BiSbTe3 in P2/m, C on Sb's site, an ordered alloy by r2SCAN+rVV10 → Q_Bader(C), q = +1 -0.99 e, Q_Bader(C), q = 0 -1.00 e, Q_Bader(C), q = -1 -0.76 e
clean InAs(110) surface, neutral C atom on As's site, surface cell area 1.57 nm² by r2SCAN+rVV10 → Bader charge of C in the top atomic layer -1.12 e, net Bader charge on the C atom in the second atomic layer -1.35 e, Bader charge of the C atom in the third atomic layer -1.35 e, net Bader charge of the carbon atom in the fourth atomic layer -1.35 e, Bader atomic charge of C in layer 6 -1.35 e